Simulation summary

Within HSE06, the (11-20) face of BeZn3S2Se2 (space group R3m) (5.7 Å thick film) is found to have a calculated band-gap energy of 3.3 eV.
The (11-20) surface of SrZnBiH (space group P3m1) (9.0 Å film) was studied in HSE06, where its EA equals 2.6 eV.
Within PET-MAD-S 1.6 (machine-learned potential), the (001) face of Hf4TiN4 (space group I4/m) (9.0 Å thick film) is found to have a γ_surf of 1.7 J/m^2.
The (010) surface of LiLa2SbO6 (space group P21/c) (8.6 Å film) was studied in PBEsol, where its EA equals 3.4 eV.